Zr2VSi2 in P4/mbm / MACE-MPA-0 (machine-learned potential) (remark: without LO-TO splitting) / maximum zone-center phonon frequency (no LO-TO splitting) 388 1/cm
inverse spinel NiCo2O4 in Imma / DFT-r2SCAN / lattice parameter along the a axis 5.672 Å / b 5.673 Å / c-axis lattice parameter 8.262 Å
InSbSSe2 in P3m1 / HSEsol / computed lowest direct bandgap 0.839 eV / harmonic average of the effective mass of holes over crystal directions 0.500 m_e
rock-salt SnTe, Cr-on-Sn substitution, 1-in-16 replacement / DFT (LDA) / computed energy gap between occupied and unoccupied states 0.000 eV
Cr3Al in Pm-3n, Sn-on-Al substitution, 1-in-8 replacement / mBEEF / substitutional energy 1.31 eV
TaW2MoP4 in P-6m2, (11-20) facet, 8.1 Å thick layer / DFT-PBEsol / workfunction 4.57 eV
La3Pd5Si in C2/m / SCAN+rVV10 / DOS within ~0.4 eV of EF 0.477 states/eV per atom
NbPdCu4 in F-43m, neutral vacancy on the Cu sublattice, 24-atom cell, chemical potentials of the pure elements / DFT-HSE06 (remark: doubtful: it includes the strain energy of another functional's geometry) / energy of formation 0.61 eV
KAuI4 in P2_1/c, (001) facet, 20.3 Å thick layer / vdW-DF-cx / ionisation energy 5.17 eV
Sc2ZrZn in P4/mmm, neutral Zr-on-Zn antisite, 32-atom cell, from the pure elements / DFT-PBEsol / energy of formation 2.26 eV
SrRuTeO6 in P312 / DFT-PBEsol / largest on-site spin moment 1.232 Bohr magnetons
Ba2MgAg3Sn4 in P-4m2, neutral N interstitial, 30-atom supercell / DFT-PBEsol / DOS within ~0.4 eV of EF 0.423 states/eV per atom
half-Heusler HfPtPb in F-43m, (110) facet, 11.3 Å thick layer / r²SCAN+SOC (remark: doubtful: it includes the strain energy of another functional's geometry) / E_surf 1.64 J/m2
TiTaNb2C3 in R3m / DFT-r2SCAN / DOS within ~0.2 eV of EF 0.467 states/eV per atom
InGaAl2N4 in I-4, neutral Ga vacancy, 32-atom cell / DFT-r2SCAN / computed largest spacing between adjacent energy levels near the Fermi level 1.147 eV / computed energy gap between occupied and unoccupied states 0.000 eV
ordered In0.5Al0.5S in I4/mcm, neutral vacancy on the S sublattice, 32-atom cell, chemical potentials of the pure elements / DFT (LDA) (remark: doubtful: it includes the strain energy of another functional's geometry) / energy of formation 3.58 eV
TaPd2 in I4/mmm, (001) facet, 4.2 Å thick layer / DFT (LDA) / workfunction 5.39 eV
PbSi4 in Imm2 / DFT-HSE06 (remark: doubtful: it includes the strain energy of another functional's geometry) / formation enthalpy 0.24 eV per atom
CrB-type LaGa, (100) facet, 4.5 Å thick layer / DFT-HSE06 / workfunction 2.59 eV
ordered Ba1.5Sr1.5Mg in C2/m / DFT-r2SCAN / V/N 50.4 Å³/atom
ordered InAs0.5Sb0.5 in Pmc2_1, neutral In on the Sb site, 32-atom cell, chemical potentials of the pure elements / DFT-HSE06 (remark: doubtful: it includes the strain energy of another functional's geometry) / energy of formation 1.86 eV
LuB2C in Pbam, (010) surface, 13.5 Å film / r²SCAN+D4 / workfunction 3.60 eV
NiCu3O6 in Cmmm / DFT-r2SCAN / lattice parameter along the a axis 7.140 Å / b 9.493 Å / c-axis lattice parameter 2.875 Å
PtAg2 in P2/m, (100) surface, 13.9 Å film / EAM (force field) / E_surf 1.09 J/m2